First-principles data

AgPd₈Te₂ (#12) | PBEsol | formation energy per atom: -0.2 eV per atom